Simulation summary

When a vacant Si site near the interface of SiO2 on 4H-SiC(1-100) (2.1 Å inside the 4H-SiC as measured from interface 2, site with 4 bonds to C) is calculated with hybrid DFT (HSE06) (remark: one site in one model; this method missed its lab check), the effective correlation energy U (charge -2) is 0.52 eV.
When Ga on Si's site near the interface of SiO2 on the polar faces of Al0.25Ga0.75N (5.8 Å into the amorphous SiO2 from interface 2, the N face, (000-1), of Al0.25Ga0.75N against SiO2, at a site bonded to 4 O) is calculated with TASK (remark: one site in one model; includes a wider rearrangement of the stack; involves a charge at which the stack's own anions bond to each other; the same calculation in HSE06 missed its lab check), the effective correlation energy U (charge 0) is 0.16 eV.
When V_O near the HfO2/GaN(0001) interface (interface 1, GaN (0001) (Ga face)/amorphous HfO2, d = 0.8 Å into the HfO2, site bonded to 1 Ga + 2 Hf atoms) is calculated with DFT (r2SCAN) (remark: one site in one model; includes a wider rearrangement of the stack; not converged with the cell's size; a lower structure may be missing; the same calculation in HSE06 missed its lab check), the effective correlation energy U (charge +1) is 0.10 eV.
We ran HISS on a germanium monovacancy near the interface of Al2O3 with the (001) face of germanium (3.3 Å into the germanium beneath its Al2O3-covered top (001) surface (interface 1), position bonded to 4 Ge) (remark: one site in one model; includes a wider rearrangement of the stack; the defect moves or rebonds away from this site; its rebonding leaves an atom further out short of a bond; not converged with the cell's size; a charge may be bound only by the small cell; the same calculation in HSE06 missed its lab check) and found that its effective correlation energy U (charge 0) is 0.71 eV and its effective correlation energy U (charge -1) is 0.19 eV.
We ran hybrid DFT (HSE06) on interstitial In near the interface of amorphous SiO2 on amorphous InGaZnO4 (model 2) (3.7 Å into the amorphous SiO2 from interface 2, bonded to 4 O at charge +3, bonded to 1 O at charge +1) (remark: one site in one model; includes a wider rearrangement of the stack; not converged with the cell's size; an unsure charge correction; this method missed its lab check) and found that its effective correlation energy U (charge +2) is -1.16 eV.
We ran HISS on interstitial H near the Ge(110)/GeO2 interface (d = 1.8 Å from interface 2 into a-GeO2, bonding: 1 O (q = +1), 1 O (q = -1)) (remark: one site in one model; the H stays a proton, with its electrons on the stack's own atoms; its depth differs with its charge; the same calculation in HSE06 missed its lab check) and found that its effective correlation energy U (charge 0) is -0.42 eV.
We ran TASK on O_i near the a-Al2O3/a-InGa3Zn2O8 interface (site 0.2 Å deep on the a-Al2O3 side of interface 1, coordination 1 Ga + 1 O for q = +1, 2 Ga + 1 Zn for q = -2) (remark: one site in one model; its depth differs with its charge; the same calculation in HSE06 missed its lab check) and found that its effective correlation energy U (charge 0) is 0.22 eV and its effective correlation energy U (charge -1) is -0.21 eV.
We ran DFT (r2SCAN) on hydrogen interstitial near the interface between monoclinic ZrO2(001) and amorphous SiO2 (on the a-SiO2 side, 0.4 Å from interface 1, bonds: 1 O at charge +1, 2 Zr at charge -1) (remark: one site in one model; the H stays a proton, with its electrons on the stack's own atoms; its depth differs with its charge; the same calculation in HSE06 missed its lab check) and found that its effective correlation energy U (charge 0) is -1.48 eV.
When a near-interface oxygen vacancy in the Al2O3/As-terminated GaAs(001) stack (4.0 Å into amorphous Al2O3 from interface 1, the upper As-terminated GaAs(001) face against Al2O3, site bonded to 3 Al) is calculated with TASK (remark: one site in one model; not converged with the cell's size; a lower structure may be missing; the same calculation in HSE06 missed its lab check), the effective correlation energy U (charge +1) is -0.82 eV.
When interstitial H near the interface of Si4O5N2 on Si(001) (0.0 Å into the amorphous Si4O5N2 from interface 1, bonded to 1 Si at charge +1, bonded to 1 Si at charge -1) is calculated with hybrid DFT (HSE06) (remark: one site in one model; includes a wider rearrangement of the stack; its rebonding leaves an atom further out short of a bond; not converged with the cell's size; this method missed its lab check), the effective correlation energy U (charge 0) is 0.20 eV.
We ran HISS on interstitial H near the interface of pseudomorphic Ge on Si(001) (6.8 Å into Si, measured from interface 1, 2 Si bonds (q = +1), 1 Si bonds (q = -1)) (remark: one site in one model; the same calculation in HSE06 missed its lab check) and found that its effective correlation energy U (charge 0) is -0.28 eV.
We ran DFT (r2SCAN) on N on O's site in amorphous Ga-Zn oxide (Ga:Zn = 1:2) (at an O site originally bonded to Ga at 1.85 Å, Zn at 2.01 Å, Zn at 2.01 Å, Zn at 2.10 Å) (remark: a learned potential made the glass; not checked against measurements, and a related check on crystals missed; a single hole may be bound too weakly; one site in one model; may include the glass's own relaxation) and found that its effective correlation energy U is 0.24 eV.
When C on Hf's site near the interface of monoclinic HfO2(001) on amorphous SiO2 (0.4 Å into the monoclinic HfO2 from interface 2, at a site bonded to 7 O) is calculated with TASK (remark: one site in one model; includes a wider rearrangement of the stack; the same calculation in HSE06 missed its lab check), the effective correlation energy U (charge 0) is 4.83 eV.
We ran TASK on O_i near the a-HfO2/a-Al2O3 interface (in amorphous HfO2, 3.1 Å away from interface 1, relaxed coordination 2 × Hf + 1 × O in charge state +2 and 3 × Hf in charge state -2) (remark: one site in one model; includes a wider rearrangement of the stack; the defect moves or rebonds away from this site; not converged with the cell's size; the same calculation in HSE06 missed its lab check) and found that its effective correlation energy U (charge +1) is 0.11 eV, its effective correlation energy U (charge 0) is 0.94 eV and its effective correlation energy U (charge -1) is -0.65 eV.
When interstitial O near the interface of amorphous La2O3 on amorphous SiO2 (4.4 Å into the amorphous La2O3 from interface 1, bonded to 2 La + 1 Si at charge +2, bonded to 2 La + 1 Si at charge -2) is calculated with HISS (remark: one site in one model; includes a wider rearrangement of the stack; the defect moves or rebonds away from this site; not converged with the cell's size; its depth differs with its charge; the same calculation in HSE06 missed its lab check), the effective correlation energy U (charge +1) is -1.27 eV and the effective correlation energy U (charge 0) is 1.88 eV.
We ran DFT (r2SCAN) on N_i near the SiO2/Si3N4 interface (d = 1.7 Å from interface 1 into a-SiO2, bonding: 3 Si (q = +1), 2 Si (q = -3)) (remark: one site in one model; a lower electronic state wasn't relaxed; includes a wider rearrangement of the stack; the defect moves or rebonds away from this site; not converged with the cell's size; its depth differs with its charge; the same calculation in HSE06 missed its lab check) and found that its effective correlation energy U (charge 0) is 0.72 eV.
When V_P near the interface of Al2O3 with the In-terminated (001) face of InP (distance into InP from interface 1 of 2.0 Å, interface 1 being the upper (001) face of InP with cation termination, against Al2O3, neighbours 4 In) is calculated with hybrid DFT (HSE06) (remark: one site in one model; includes a wider rearrangement of the stack; a charge may be bound only by the small cell; this method missed its lab check), the effective correlation energy U (charge +1) is 1.80 eV.
We ran HISS on interstitial H near the interface of nitrided SiO2 on Si(110) (on the a-SiO2 side, 0.5 Å from interface 1, bonds: 1 N at charge +1, 1 Si at charge -1) (remark: one site in one model; the H stays a proton, with its electrons on the stack's own atoms; the same calculation in HSE06 missed its lab check) and found that its effective correlation energy U (charge 0) is -0.53 eV.
When interstitial O near the Si(001)/HfO2 interface (0.7 Å into the Si from interface 1, the upper (001) face of Si against HfO2, bonded to 2 Hf + 1 Si at charge 0, bonded to 3 Hf at charge -2) is calculated with hybrid DFT (HSE06) (remark: one site in one model; includes a wider rearrangement of the stack; its rebonding leaves an atom further out short of a bond; the defect moves or rebonds away from this site; not converged with the cell's size; its depth differs with its charge; this method missed its lab check), the effective correlation energy U (charge -1) is -2.22 eV.
We ran HISS on substitutional Si on the C site near the Al2O3/4H-SiC(0001) interface (interface 2: Al2O3 on the (000-1) C-polar face of 4H-SiC, site 3.2 Å into the 4H-SiC, 4 Si neighbours) (remark: one site in one model; the same calculation in HSE06 missed its lab check) and found that its effective correlation energy U (charge +1) is 0.66 eV, its effective correlation energy U (charge 0) is 2.93 eV and its effective correlation energy U (charge -1) is -1.22 eV.
When a Ge vacancy near the SiO2/Si0.75Ge0.25(001) interface (Si0.75Ge0.25 strained to Si) (2.1 Å deep in Si0.75Ge0.25 from interface 1, site coordinated by 1 Ge and 3 Si) is calculated with HISS (remark: one site in one model; the defect moves or rebonds away from this site; includes a wider rearrangement of the stack; its rebonding leaves an atom further out short of a bond; not converged with the cell's size; the same calculation in HSE06 missed its lab check), the effective correlation energy U (charge +1) is 0.39 eV.
When H interstitial defect in the vicinity of the orthorhombic Hf0.5Zr0.5O2(100)/a-Al2O3 interface (on the a-Al2O3 side, 3.5 Å from interface 1, bonds: 1 O at charge +1, 2 Al at charge -1) is calculated with HISS (remark: one site in one model; its depth differs with its charge; the same calculation in HSE06 missed its lab check), the effective correlation energy U (charge 0) is -3.39 eV.
When a missing In atom near the interface of Al2O3 on In0.5Ga0.5As(001) terminated by cations (3.3 Å into the In0.5Ga0.5As from interface 2, the lower cation-terminated (001) face of In0.5Ga0.5As against Al2O3, at a site bonded to 4 As) is calculated with hybrid DFT (HSE06) (remark: one site in one model; the defect moves or rebonds away from this site; includes a wider rearrangement of the stack; this method missed its lab check), the effective correlation energy U (charge +1) is 0.95 eV and the effective correlation energy U (charge 0) is -0.73 eV.
When V_As near the Al0.25Ga0.75As/GaAs(001) interface, with the Al0.25Ga0.75As pseudomorphic (2.1 Å deep in Al0.25Ga0.75As from interface 1, site coordinated by 1 Al and 3 Ga) is calculated with HISS (remark: one site in one model; not converged with the cell's size; the same calculation in HSE06 missed its lab check), the effective correlation energy U (charge 0) is -0.08 eV, the effective correlation energy U (charge -1) is 0.55 eV and the effective correlation energy U (charge -2) is -0.13 eV.